{"compound": "alpha-trisilicon tetranitride", "system": "Ta interstitial defect, μ_i = μ_i(pure element) for every species", "method": "rev-vdW-DF2 with HSE06 band edges", "remark": "a lower state may be missing; not checked against measurements", "formation energy with Fermi level in mid gap [eV]": 5.30, "most stable charge with Fermi level in mid gap [e]": 1}
{"compound": "tetragonal titanium trialuminide", "space_group": "I4/mmm", "system": "V_Ti–O complex, O coordinated by 3 Al and 1 Ti", "method": "RPBE on rescaled r²SCAN geometries", "remark": "not checked against measurements", "binding energy of interstitial O to the vacancy (positive if they attract, without zero-point energy) [eV]": 0.99, "binding energy of interstitial O to the vacancy (positive if they attract, with zero-point energy from r2SCAN) [eV]": 0.98}